Calculated properties

Formula  System  Theory  Remark  Result
monoclinic ZrO₂  fluorine–chlorine complex (Fᵢ–Cl_O), charge 0, on the O site with 3 Zr at 2.05 to 2.16 Å, atom: F with 3 Zr at 2.19 to 2.51 Å, 6 O at 2.30 to 2.80 Å and 1 Cl at 2.54 Å, part of the defect  r2SCAN ΔSCF  such values missed their lab check, which had only other elements  F 1s BE shift referenced to the fluorine-on-oxygen defect with charge +1 -1.80 eV; initial-state component of the F 1s XPS chemical shift, referenced to fluorine substituting for oxygen in the +1 charge state -1.59 eV; F 1s XPS shift due to final-state effects (referenced to fluorine substituting for oxygen in the +1 charge state) -0.21 eV
amorphous Al₂O₃ bearing 7.2 OH groups per square nanometer  F atom (in F5Mo; bonded to Mo; one of 4 alike) of reacted MoF6 (split into F5MoO (with O from the slab, with no bond to the surface) and F (on Al)), coverage 0.90 per nm²  r2SCAN ΔSCF on r2SCAN+rVV10 geometries  not checked against measurements; one small patch, and a learned potential made the glass; the surface is metastable, as it has a lower form; includes a rearrangement of the slab; other products may be lower  F 1s binding energy shift relative to F bonded to Mo in gas-phase MoF₆ -2.61 eV; initial-state contribution to the F 1s core-level shift relative to F bonded to Mo in gas-phase MoF₆ -1.82 eV; final-state contribution to the F 1s core-level shift relative to F bonded to Mo in gas-phase MoF₆ -0.79 eV